Computed values

1. CH2NH2(a) → CH2(a) + NH2(a) on the cobalt (0001) surface: rev-vdW-DF2 stretched C-N bond length in the TS geometry (bond breaking) 1.97 angstrom, TS imaginary mode frequency with a frozen slab (absolute value) 476 cm^-1, net charge on the adsorbate at the saddle point (Bader partitioning) -0.49 e, ZPE correction to the forward barrier -0.11 eV